{"compound": "orthorhombic Sc3RuCu2", "space_group": "No. 65", "method": "r²SCAN", "average imaginary part of the interband relative permittivity (800–2500 nm)": 29}
{"compound": "orthorhombic Cu5Au6Ge", "space_group": "No. 65", "method": "r²SCAN", "average imaginary part of the interband relative permittivity (800–2500 nm)": 43}
{"compound": "tetragonal MoPd3", "space_group": "No. 139", "method": "r²SCAN", "average imaginary part of the interband relative permittivity (800–2500 nm)": 42}
{"compound": "orthorhombic Y4InS2", "space_group": "No. 63", "method": "r2SCAN+rVV10", "average imaginary part of the interband relative permittivity (800–2500 nm)": 24}
{"compound": "monoclinic CaAu2Sb2", "space_group": "No. 11", "method": "r2SCAN+rVV10", "average imaginary part of the interband relative permittivity (800–2500 nm)": 25}
{"compound": "Mn2FeB2", "space_group": "P4/mbm", "method": "r²SCAN", "average imaginary part of the interband relative permittivity (800–2500 nm)": 54}
{"compound": "tetragonal Ta3Zn4", "space_group": "No. 139", "method": "r²SCAN", "average imaginary part of the interband relative permittivity (800–2500 nm)": 32}
{"compound": "LaTaB4", "space_group": "P6/mmm", "method": "r²SCAN", "average imaginary part of the interband relative permittivity (800–2500 nm)": 32}
{"compound": "Ti3ZnC", "space_group": "Cmcm", "method": "r²SCAN", "average imaginary part of the interband relative permittivity (800–2500 nm)": 29}
{"compound": "tetragonal LaYSb", "space_group": "No. 139", "method": "r2SCAN+rVV10", "average imaginary part of the interband relative permittivity (800–2500 nm)": 24}
{"compound": "HfOsAs", "space_group": "P-62m", "method": "r²SCAN", "average imaginary part of the interband relative permittivity (800–2500 nm)": 27}
{"compound": "Ag3Po2Cl2", "space_group": "C2/m", "method": "r2SCAN+rVV10", "average imaginary part of the interband relative permittivity (800–2500 nm)": 7.7}
{"compound": "orthorhombic TaWNi6", "space_group": "No. 25", "method": "r²SCAN", "average imaginary part of the interband relative permittivity (800–2500 nm)": 34}
{"compound": "tetragonal U2IrC2", "space_group": "No. 139", "method": "r²SCAN", "average imaginary part of the interband relative permittivity (800–2500 nm)": 39}
{"compound": "monoclinic Y6ZnTe3S2", "space_group": "No. 12", "method": "r2SCAN+rVV10", "average imaginary part of the interband relative permittivity (800–2500 nm)": 17}
{"compound": "tetragonal La2Ir4SnAs3", "space_group": "No. 115", "method": "r²SCAN", "average imaginary part of the interband relative permittivity (800–2500 nm)": 23}
{"compound": "hexagonal SrAu5", "space_group": "No. 191", "method": "r²SCAN", "average imaginary part of the interband relative permittivity (800–2500 nm)": 13}
{"compound": "tetragonal Zr2GaBi3", "space_group": "No. 115", "method": "r²SCAN", "average imaginary part of the interband relative permittivity (800–2500 nm)": 24}
{"compound": "tetragonal La2W2N5", "space_group": "No. 123", "method": "r²SCAN", "average imaginary part of the interband relative permittivity (800–2500 nm)": 14}
{"compound": "La6SiSe3S2", "space_group": "C2/m", "method": "r2SCAN+rVV10", "average imaginary part of the interband relative permittivity (800–2500 nm)": 9.2}
{"compound": "orthorhombic YRhSb", "space_group": "No. 62", "method": "r²SCAN", "average imaginary part of the interband relative permittivity (800–2500 nm)": 16}
{"compound": "monoclinic La3Rh4In2", "space_group": "No. 12", "method": "r²SCAN", "average imaginary part of the interband relative permittivity (800–2500 nm)": 33}
{"compound": "Ta2NiRh", "space_group": "P4mm", "method": "r²SCAN", "average imaginary part of the interband relative permittivity (800–2500 nm)": 45}
{"compound": "trigonal Ba2Ni3", "space_group": "No. 164", "method": "r2SCAN+rVV10", "average imaginary part of the interband relative permittivity (800–2500 nm)": 29}